## Bi₂Se₂S in Pnma
PET-OMat-S (machine-learned potential) results
remark: doubtful: the cell and its end members may not have kept one structure
energy of mixing from Bi2Se3 and Bi2S3 in the Pnma structure: 5.156 meV/atom